C14 Laves phase CsNa2 in P63/mmc
functional: r2SCAN
lightness (L*): 88
color coordinate a*: 1
b*: 1
chroma in the CIE L*a*b* colour space: 2

Fe3Pt4Ga in Pmmm
functional: r2SCAN
number of electrons in occupied 4p states per Ga atom: 2.4
band center ε_4p − EF of occupied Ga states: -4.74 eV

Hf2PdZn3 in Fmmm
functional: r2SCAN
average Bader charge of Hf: 1.41 e
average Bader charge of Pd: -1.30 e
average Bader charge of Zn: -0.51 e

Ba4InIrO8 in Cmmm
functional: r2SCAN shifted to the HSE06 gap
refractive index na at 589 nm: 2.25
index of refraction for b-polarized light (589 nm): 2.33
nc(589 nm): 2.22

YZr5O12 in P1
functional: r2SCAN
K0: 197 GPa

CaNi4Si4 in I4/m
functional: r2SCAN
remark: metallic, and in good metals electrons carry most of the heat
bulk modulus divided by modulus of rigidity: 2.33
longitudinal sound velocity: 6.64 km/s
vt: 3.47 km/s
Debye sound velocity vD: 3.88 km/s
Debye temperature θD: 474 K
glass limit of κ_lat: 1.3 W/(m·K)

TiFe2Ir in F-43m
functional: r2SCAN
volume magnetization μ0M: 1.09 T
spin polarization at EF: -3 %

AgHg2Br6 in C2/c
functional: r2SCAN+rVV10
shortest Hg–Br bond length: 2.47 Å
shortest Ag–Br bond length: 2.57 Å

LuCoGe in Pnma
functional: r2SCAN
remark: metallic, and in good metals electrons carry most of the heat
bulk modulus divided by modulus of rigidity: 1.44
longitudinal sound velocity: 4.51 km/s
vt: 2.70 km/s
Debye sound velocity vD: 2.99 km/s
Debye temperature θD: 349 K
glass limit of κ_lat: 0.85 W/(m·K)

CsNaAgBr3 in P2_1/m
functional: r2SCAN+rVV10
effective mass of electrons: 0.54 mₑ

La6PdZn5 in Cmmm
functional: r2SCAN
imaginary part of the dielectric constant due to interband transitions at 0.5 eV: 82
imaginary part of the dielectric constant due to interband transitions at 0.75 eV: 41
imaginary part of the dielectric constant due to interband transitions at 1 eV: 29
imaginary part of the dielectric constant due to interband transitions at 1.25 eV: 28
imaginary part of the dielectric constant due to interband transitions at 1.5 eV: 25
imaginary part of the dielectric constant due to interband transitions at 2 eV: 20

C8H18Br4Si2 in P-1
functional: r2SCAN+rVV10
ΔHf: -0.30 eV per atom

Y4InSn3 in Pmm2
functional: r2SCAN
number of electrons in occupied 4d states per Y atom: 2.1
band center ε_4d − EF of occupied Y states: -1.76 eV
number of electrons in occupied 5s states per In atom: 1.2
band center ε_5s − EF of occupied In states: -5.67 eV
number of electrons in occupied 5p states per In atom: 2.4
band center ε_5p − EF of occupied In states: -2.04 eV

Ba2N2I in C2/c
functional: r2SCAN+rVV10
5d-projected local density of states at the Fermi level per eV per barium atom: 0.27
2p-projected local density of states at the Fermi level per eV per nitrogen atom: 0.52
5p-projected local density of states at the Fermi level per eV per iodine atom: 0.015

TaSbO5 in P21/m
functional: r2SCAN
ΔHf: -2.12 eV per atom

NbGeSb in P4/nmm
functional: r2SCAN
DOS at the Fermi level (SOC included): 0.23 per eV per atom

Ba2Pd4In5 in Fmmm
functional: r2SCAN
ΔHf: -0.60 eV per atom

Sr2MgAu4Ge3 in P-4m2
functional: r2SCAN
modulus of rigidity (G): 28.8 GPa
tensile modulus: 76.7 GPa
Poisson's ratio σ: 0.33
density: 9.22 g/cc
modulus of hydrostatic compression: 75.0 GPa
elastic anisotropy index Aᵁ: 0.36

Fe4Ni15Zn in P4/mmm
functional: r2SCAN
V/N: 10.9 Å³/atom

Ti4V(PO4)6 in R-3
functional: r2SCAN+U
main component Vzz of the EFG tensor at V: -1.13 ×10²¹ V/m²
η of the EFG at V: 0.00
magnitude of CQ(V): 1.42 MHz
highest-frequency V NQR line: 0.305 MHz
main component Vzz of the EFG tensor at P: -1.68 ×10²¹ V/m²
η of the EFG at P: 0.57

Pd12AlSn3 in P4/mmm
functional: r2SCAN
DOS at the Fermi level (SOC included): 0.53 per eV per atom

Sc6In2CO in Fm-3m
functional: r2SCAN
shortest Sc–C bond length: 2.23 Å
shortest Sc–O bond length: 2.26 Å
shortest Sc–In bond length: 3.17 Å

C3H10ClN3S in P-1
functional: r2SCAN+rVV10
magnitude of CQ(Cl): 3.09 MHz
highest-frequency Cl NQR line: 1.73 MHz

HfV2Fe9 in R-3m
functional: r2SCAN
distance between nearest iron atoms: 2.35 Å
shortest V–Fe bond length: 2.77 Å
shortest Hf–Fe bond length: 2.80 Å